Simulation summary

[DFT-r2SCAN] SiC (silicon carbide), migration of the Mn interstitial, 4H, +2 charge state, unpaired electrons: 5 (remark: this method missed its lab check): migration barrier (within the (0 0 1) plane) = 2.34 eV
[DFT-r2SCAN] GeO2 (germanium oxide) [P4_2/mnm], diffusion of the Y_{Ge}-V_{Ge} complex, rutile, -5 charge state (remark: The guest and the vacancy have formal charges of one sign, so they may repel, and be kept together only by the definition): migration barrier (within the (1 1 0) plane) = 2.62 eV, top of the highest hop in which the guest moves = 2.38 eV, upper bound on the migration barrier (in all three dimensions) = 2.91 eV